DFT results

With one-shot HSE06 on r2SCAN+rVV10 orbitals and geometries, we obtain for an unsupported (111) nanosheet comprising 5 cationic layers of orthorhombic Pca21-HfO2 (unpassivated film, in-plane lattice biaxially strained by +1.5%, c is the polar axis) (remark: not checked against measurements; includes the effect of the field from its faces' net charge) an excess energy per surface area (mean of both faces, relative to the equally strained crystal) of 1.399 J/m² and an energy relative to the bulk monoclinic (P21/c) phase without strain of 490.7 meV per cation.